Relaxed structures from a DFT study of the ligand transfer F* + Sn(acac)2 → acac* + SnF(acac), which hands acac to a top Zn atom (originally bonded to 4 F and 1 O) on fluorinated wurtzite ZnO(10-10), with 11.9 F per nm²

They can include metastable forms and reference structures, such as a clean host or a free molecule. Learned potentials proposed many of the starting structures, and made any amorphous part.

A slab (C10F32H14O52SnZn64), relaxed in r2SCAN+rVV10 with the first 72 atoms held:
173
Lattice="12.232 0 0 -5.4269 10.9622 0 0 0 32.5" pbc="T T F"
F 7.604 2.604 6
F 3.189 5.344 6
F -1.225 8.085 6
F 6.592 10.825 6
F 5.708 0.108 6.566
F 1.293 2.848 6.566
F 9.11 5.589 6.566
F 4.696 8.329 6.566
Zn 0.763 1.065 7.164
Zn 8.58 3.806 7.164
Zn 4.166 6.546 7.164
Zn -0.249 9.287 7.164
Zn 6.806 1.475 7.353
Zn 2.391 4.216 7.353
Zn -2.023 6.957 7.353
Zn 5.794 9.697 7.353
O 2.419 0.333 7.753
O 10.237 3.073 7.753
O 5.822 5.814 7.753
O 1.407 8.554 7.753
F 8.484 0.379 7.923
F 4.069 3.119 7.923
F -0.345 5.86 7.923
F 7.472 8.6 7.923
O 11.643 0.29 8.563
Zn 10.093 1.431 8.645
O 7.228 3.031 8.563
Zn 5.678 4.171 8.645
O 2.813 5.771 8.563
Zn 1.264 6.912 8.645
O -1.601 8.512 8.563
Zn -3.151 9.652 8.645
Zn 3.641 1.34 8.679
Zn -0.774 4.081 8.679
Zn 7.043 6.822 8.679
Zn 2.629 9.562 8.679
F 5.519 0.695 8.988
F 1.105 3.436 8.988
F 8.922 6.176 8.988
F 4.507 8.917 8.988
Zn 12.2 0.006 10.413
Zn 7.785 2.747 10.413
Zn 3.371 5.487 10.413
Zn -1.044 8.228 10.413
O 9.46 1.704 10.505
O 5.045 4.444 10.505
O 0.63 7.185 10.505
O -3.784 9.925 10.505
O 3.331 1.725 10.573
O -1.083 4.466 10.573
O 6.734 7.206 10.573
O 2.319 9.947 10.573
Zn 6.114 0.017 10.766
Zn 1.699 2.757 10.766
Zn -2.716 5.498 10.766
Zn 5.102 8.238 10.766
Zn 9.171 0.023 11.44
Zn 10.832 2.724 11.447
Zn 4.756 2.763 11.44
Zn 0.342 5.504 11.44
Zn 6.417 5.465 11.447
Zn -4.073 8.244 11.44
Zn 2.002 8.205 11.447
Zn -2.412 10.946 11.447
O 0.27 1.677 11.48
O 6.446 1.766 11.519
O 8.087 4.417 11.48
O 2.031 4.507 11.519
O -2.384 7.247 11.519
O 3.673 7.158 11.48
O -0.742 9.898 11.48
O 5.433 9.988 11.519
O 2.495 0.314 13.331
O 8.634 0.344 13.321
Zn 0.808 1.339 13.329
O 10.275 3.009 13.295
O 4.252 3.119 13.314
O -0.223 5.824 13.274
O 5.887 5.808 13.337
O 7.643 8.618 13.309
Zn -0.203 9.542 13.348
Zn 6.986 1.407 13.382
Zn 8.642 4.103 13.353
Zn 2.589 4.167 13.365
Zn 4.201 6.846 13.354
Zn -1.843 6.921 13.398
O 1.463 8.48 13.374
Zn 5.958 9.639 13.385
Zn 3.955 1.359 14.048
Zn -0.543 4.108 14.064
Zn 7.332 6.864 14.077
O 1.137 3.105 14.174
O 4.523 8.588 14.249
Zn 2.849 9.595 14.151
O 5.578 0.308 14.27
O 11.669 0.367 14.308
O 7.283 3.084 14.311
O 2.837 5.841 14.323
O 8.973 5.841 14.259
Zn 9.967 1.375 14.385
Zn 5.613 4.117 14.374
Zn 1.111 6.789 14.418
O -1.552 8.589 14.377
Zn -3.237 9.598 14.38
F -1.464 4.131 15.809
F 3.311 1.917 15.853
F 6.735 7.556 15.85
Zn 1.456 2.736 16.035
F 2.323 10.208 15.997
Zn 0.098 0.179 16.144
O 0.128 6.656 16.06
Zn 4.818 8.256 16.145
O 9.431 1.652 16.24
Zn 7.916 2.847 16.171
O 5.032 4.416 16.198
Zn 9.326 5.487 16.176
Zn 3.499 5.599 16.151
Zn -0.889 8.235 16.24
O -3.792 9.963 16.214
Zn 0.486 10.916 16.177
F 6.228 1.813 16.776
F 2.036 4.402 16.886
F -2.623 7.293 16.927
F 5.446 9.979 16.875
O 0.279 1.794 17.089
O 8.009 4.501 17.057
O 3.759 7.148 17.142
O -0.789 9.931 17.174
Zn 4.599 2.898 17.41
Zn 7.961 8.406 17.437
Zn 9.269 0.228 17.542
Zn 10.855 2.71 17.462
Zn 6.34 5.292 17.538
Zn -2.535 10.805 17.507
Zn 0.542 5.736 17.641
F 1.003 8.233 18.147
F -0.862 4.498 18.207
F 3.561 1.512 18.296
F 6.928 7.011 18.294
F 3.354 9.721 18.57
F 9.993 1.573 18.799
F 5.303 4.134 18.761
Zn 2.897 7.764 18.761
F -3.456 9.589 18.765
H 7.598 2.526 19.032
H 1.36 3.252 19.148
O 6.367 0.263 19.197
O 1.767 5.963 19.157
Sn -0.181 9.421 19.387
C 7.29 2.26 20.044
C 2.15 5.043 20.001
C 1.322 3.803 20.094
O 4.181 7.266 20.134
C 7.063 0.792 20.153
H 6.345 2.781 20.218
H 0.275 4.06 20.261
O 1.608 8.845 20.626
H 8.046 2.612 20.741
C 3.281 5.156 20.788
C 4.257 6.18 20.769
H 1.677 3.145 20.883
H 6.357 5.997 20.86
C 7.596 0.103 21.239
H 3.501 4.305 21.416
C 2.233 9.672 21.373
C 5.517 5.984 21.56
H 8.164 0.687 21.948
H 4.125 8.957 21.956
H 5.526 5.055 22.124
H 5.658 6.831 22.235
C 3.141 9.093 22.411
H 2.78 8.114 22.724
H 3.246 9.759 23.267

A slab (C10F32H14O52SnZn64), relaxed in r2SCAN+rVV10 with the first 72 atoms held:
173
Lattice="12.232 0 0 -5.4269 10.9622 0 0 0 32.5" pbc="T T F"
F 7.604 2.604 6
F 3.189 5.344 6
F -1.225 8.085 6
F 6.592 10.825 6
F 5.708 0.108 6.566
F 1.293 2.848 6.566
F 9.11 5.589 6.566
F 4.696 8.329 6.566
Zn 0.763 1.065 7.164
Zn 8.58 3.806 7.164
Zn 4.166 6.546 7.164
Zn -0.249 9.287 7.164
Zn 6.806 1.475 7.353
Zn 2.391 4.216 7.353
Zn -2.023 6.957 7.353
Zn 5.794 9.697 7.353
O 2.419 0.333 7.753
O 10.237 3.073 7.753
O 5.822 5.814 7.753
O 1.407 8.554 7.753
F 8.484 0.379 7.923
F 4.069 3.119 7.923
F -0.345 5.86 7.923
F 7.472 8.6 7.923
O 11.643 0.29 8.563
Zn 10.093 1.431 8.645
O 7.228 3.031 8.563
Zn 5.678 4.171 8.645
O 2.813 5.771 8.563
Zn 1.264 6.912 8.645
O -1.601 8.512 8.563
Zn -3.151 9.652 8.645
Zn 3.641 1.34 8.679
Zn -0.774 4.081 8.679
Zn 7.043 6.822 8.679
Zn 2.629 9.562 8.679
F 5.519 0.695 8.988
F 1.105 3.436 8.988
F 8.922 6.176 8.988
F 4.507 8.917 8.988
Zn 12.2 0.006 10.413
Zn 7.785 2.747 10.413
Zn 3.371 5.487 10.413
Zn -1.044 8.228 10.413
O 9.46 1.704 10.505
O 5.045 4.444 10.505
O 0.63 7.185 10.505
O -3.784 9.925 10.505
O 3.331 1.725 10.573
O -1.083 4.466 10.573
O 6.734 7.206 10.573
O 2.319 9.947 10.573
Zn 6.114 0.017 10.766
Zn 1.699 2.757 10.766
Zn -2.716 5.498 10.766
Zn 5.102 8.238 10.766
Zn 9.171 0.023 11.44
Zn 10.832 2.724 11.447
Zn 4.756 2.763 11.44
Zn 0.342 5.504 11.44
Zn 6.417 5.465 11.447
Zn -4.073 8.244 11.44
Zn 2.002 8.205 11.447
Zn -2.412 10.946 11.447
O 0.27 1.677 11.48
O 6.446 1.766 11.519
O 8.087 4.417 11.48
O 2.031 4.507 11.519
O -2.384 7.247 11.519
O 3.673 7.158 11.48
O -0.742 9.898 11.48
O 5.433 9.988 11.519
O 2.47 0.28 13.327
O 8.649 0.354 13.293
Zn 0.808 1.348 13.331
O 4.224 3.135 13.312
Zn 8.639 4.038 13.327
O -0.143 5.818 13.332
O 5.844 5.811 13.305
O 1.482 8.504 13.329
O 7.613 8.59 13.309
Zn -0.171 9.556 13.33
Zn 7.005 1.418 13.378
O 10.351 3.048 13.373
Zn 2.56 4.195 13.382
Zn -1.82 6.847 13.389
Zn 4.163 6.838 13.36
Zn 5.957 9.644 13.376
Zn 3.932 1.362 13.988
Zn 7.318 6.825 14.048
Zn 2.855 9.622 14.121
O 5.575 0.336 14.226
O 1.181 3.069 14.231
O 8.942 5.783 14.162
O 4.521 8.598 14.232
O 7.243 3.099 14.298
Zn -0.501 4.108 14.274
O -1.518 8.56 14.307
Zn -3.226 9.535 14.341
O 11.689 0.362 14.357
Zn 9.989 1.384 14.395
Zn 5.587 4.141 14.367
O 2.799 5.857 14.369
Zn 1.105 6.891 14.461
F -1.048 5.343 15.812
F 3.415 1.673 15.868
F 6.631 7.278 15.866
F 2.015 9.865 15.93
Zn 0.154 0.015 16.11
Zn 5.795 0.102 16.142
O 9.067 1.391 16.052
Zn 1.496 2.608 16.065
Zn 9.23 5.393 16.089
Zn 4.875 8.181 16.09
Zn 7.842 2.805 16.183
O 5.083 4.531 16.192
Zn 3.459 5.608 16.203
Zn -1.037 8.445 16.203
O -3.76 9.788 16.192
O 0.659 7.391 16.328
F -0.585 2.971 16.393
F -2.774 7.301 16.46
F 6.178 1.85 16.934
F 5.434 9.916 16.895
F 2.499 4.016 16.961
O 7.988 4.451 17.053
O 3.636 7.255 17.103
O -0.879 10.111 17.194
O 1.072 1.208 17.349
Zn 2.799 0.145 17.418
Zn 9.284 0.23 17.455
Zn 4.542 3.101 17.463
Zn 6.388 5.386 17.505
Zn 2.07 8.284 17.462
Zn -4.086 8.38 17.485
Zn -0.157 6.122 17.559
Zn -0.318 2.18 18.217
F 7.059 7.081 18.341
F -1.217 7.738 18.305
F 3.708 1.683 18.434
O -1.659 5.145 18.416
F 2.82 9.957 18.372
F 10.456 1.075 18.768
F 5.317 4.353 18.8
O 1.137 5.309 18.784
F -3.105 9.546 18.831
H 8.611 3.747 19.178
C -1.579 4.262 19.296
O 1.165 8.128 19.293
H 3.517 6.878 19.409
C 0.949 4.331 19.541
Sn -0.819 9.431 19.453
C -0.324 3.657 19.696
H 2.464 2.882 19.824
C 9.384 3.82 19.946
H 3.695 8.485 20.068
C 2.121 3.807 20.303
H 2.943 4.518 20.264
C 3.249 7.506 20.265
C 1.769 7.661 20.345
H 9.492 2.887 20.493
H -0.387 3.009 20.567
H 9.072 4.617 20.629
O -1.177 7.742 20.964
H 3.668 7.084 21.175
H 1.857 3.569 21.334
C 1.1 7.275 21.501
C -0.3 7.214 21.698
H 1.716 6.863 22.288
H -1.247 5.486 22.484
C -0.814 6.414 22.866
H -1.617 6.96 23.36
H -0.033 6.162 23.581
